Simulation summary

PET-OMat-S (machine-learned potential) run on tetragonal Ti2TaFe [I4/mmm] finished: volume = 15.4 Å³ per atom
mBJ run on monoclinic BaPdSe2O6 [C2/c] finished: hole mass (harmonic mean over directions) = 3.100 m_e
PBEsol run on monoclinic CsHgAlP2 [C2/m] finished: energy of formation = -0.28 eV per atom
MACE-MPA-0 (machine-learned potential) run on In4Sb3Se [Cmmm] finished: volume = 27.7 Å³ per atom
HSE06 run on rhombohedral Ge5SSe3Te [R3m] finished: calculated smallest direct gap = 0.539 eV
AM05 run on monoclinic WAu2Ni2 [C2/m], lattice parameters set to WPt2Ni2 values finished: calculated band gap = 0.00 eV
HSE06 run on HgMg4SeTe4 [Cm], at 4.5 GPa finished: calculated band gap = 2.39 eV
HSE06 run on monoclinic Ta2Nb4As3P3 [Cm] finished: calculated band gap = 0.00 eV
MACE-MPA-0+D3(BJ) (machine-learned potential) run on trigonal HgInTeI [P3m1], -0.8% biaxial strain parallel to (0001) finished: volume = 36.0 Å³ per atom
HSE06 run on LaRh2Ga2 [P4/nmm] finished: volume = 18.8 Å³ per atom
r2SCAN run on triclinic KRb3Li4Te4 [P-1] finished: volume = 32.0 Å³ per atom
HSE06 run on MgAl2O4 [Cmcm], +3.6% biaxial strain in the (001) plane finished: calculated smallest direct gap = 6.411 eV